clean (0001) facet of Ru, HfCl4 adsorbed on a full inhibitor layer of isopropanol (bound by iPrOH → C3H7O* + ½ H2; 3.8 per nm²), 1.57 nm² cell / r2SCAN+rVV10 (remark: it binds more strongly between the inhibitors) / shortest distance from the molecule's Hf to an inhibitor's H 2.93 Å / height of the precursor's Hf above the undisturbed layer's top heavy atom 2.7 Å / net Bader charge of the adsorbed molecule -0.01 e
clean (110) facet of W, (cyclopentadienyl)tris(dimethylamido)hafnium adsorbed on a full inhibitor layer of 1,3-dimethylimidazol-2-ylidene (bound by IMe → C5H7N2* + ½ H2; 3.4 per nm²), 1.48 nm² cell / r2SCAN+rVV10 / shortest distance from the molecule's Hf to an inhibitor's H 3.17 Å / height of the precursor's Hf above the undisturbed layer's top heavy atom 3.0 Å / net Bader charge of the adsorbed molecule 0.00 e
clean (111) facet of Cu, tetrakis(tert-butoxo)hafnium adsorbed on a full inhibitor layer of ethanol (bound by EtOH → C2H5O* + ½ H2; 4.7 per nm²), less one molecule per cell,, 1.48 nm² cell / r2SCAN+rVV10 / shortest distance from the molecule's Hf to an inhibitor's H 3.15 Å / height of the precursor's Hf above the undisturbed layer's top heavy atom 3.3 Å / net Bader charge of the adsorbed molecule -0.01 e
bare TiN(100) slab, HfCl4 adsorbed on a full inhibitor layer of acetylacetone (enol) (bound by Hacac → C5H7O2* + ½ H2; 3.4 per nm²), less one molecule per cell,, 1.78 nm² cell / r2SCAN+rVV10 (remark: it binds more strongly between the inhibitors) / shortest distance from the molecule's Hf to an inhibitor's H 3.37 Å / height of the precursor's Hf above the undisturbed layer's top heavy atom 3.4 Å / net Bader charge of the adsorbed molecule -0.09 e